crystal  space group  functional  remark  net magnetic moment [μB/atom]
rubidium copper tin telluride (Rb$_{2}$Cu$_{2}$SnTe$_{4}$)  C2/c  r2SCAN meta-GGA  -  0.0
HfFeAl5  P4/mmm  r2SCAN meta-GGA  -  0.0
LaZr4N5  I4/m  r2SCAN meta-GGA  -  0.0
calcium cobalt carbide (CaCoC)  P4$_{2}$/mmc  r2SCAN meta-GGA  -  0.0
bismuth rhodium sulfide (BiRhS)  P2$_{1}$3  HSE06+D3  -  0.0
SrCu4Si  P-6m2  r2SCAN meta-GGA  -  0.0
cobalt zinc nitride (Co$_{7}$ZnN$_{2}$)  Fm-3m  r2SCAN meta-GGA  -  1.1
thallium strontium chloride (TlSrCl$_{3}$)  Cmcm  rev-vdW-DF2  -  0.0
Ga$_{2}$GeO$_{5}$  Pnnm  HSE06 hybrid DFT  -  0.0
BaMn(AsO4)2  C2/m  r²SCAN+U  -  0.0
CaPd4Si2  P42/mnm  r2SCAN meta-GGA  -  0.0
Ca-Mg-Zn compound Ca$_{12}$MgZn$_{5}$  Immm  r2SCAN meta-GGA  -  0.0
MgZn2-type ThMn$_{2}$  -  r2SCAN meta-GGA  -  0.0
BaZnF4  Cmc21  r2SCAN meta-GGA  -  0.0
potassium vanadium oxide (K$_{3}$V$_{5}$O$_{14}$)  P31m  r²SCANh  -  0.0
Mg-Zn compound Mg$_{2}$Zn$_{17}$  R-3m  r2SCAN meta-GGA  -  0.0
titanium copper phosphide (TiCu$_{2}$P)  I4$_{1}$/amd  r2SCAN meta-GGA  -  0.0
thorium ruthenium silicide (ThRu$_{3}$Si$_{2}$)  P6/mmm  r2SCAN meta-GGA  -  0.0
Hf-In compound Hf$_{5}$In  Cmmm  r2SCAN meta-GGA  -  0.0
silver magnesium aluminum sulfide (AgMg$_{2}$AlS$_{4}$)  I-42m  HSE06+D3  -  0.0
terbium nickel iodide (Tb$_{7}$NiI$_{12}$)  R-3  r2SCAN meta-GGA  4f moments left out; the magnetic order is undecided  0.0
Co-Ir compound Co$_{7}$Ir  P-6m2  r2SCAN meta-GGA  -  1.6
Sc-Ni-In compound ScNi$_{4}$In  F-43m  r²SCAN+rVV10  -  0.0
Ba2InSbO6  Fm-3m  r²SCANh  -  0.0
Gd2W3O12  C2/c  r2SCAN meta-GGA  the magnetic order is undecided  0.8
GaSiO$_{3}$  C2/c  r²SCAN+rVV10  -  0.0
gold cadmium antimonide (AuCdSb)  F-43m  r2SCAN meta-GGA  -  0.0
barium scandium fluoride (Ba$_{3}$Sc$_{2}$F$_{12}$)  Immm  r2SCAN meta-GGA  -  0.0
GeS  Cmc2$_{1}$  r²SCAN+rVV10  -  0.0
Cu2ZnInGaSe5  C2221  HSE06 hybrid DFT  -  0.0
Pd-Ag compound Pd$_{3}$Ag$_{4}$  Immm  r2SCAN meta-GGA  -  0.0
InSbTe$_{3}$  R3m  r²SCAN+rVV10  -  0.0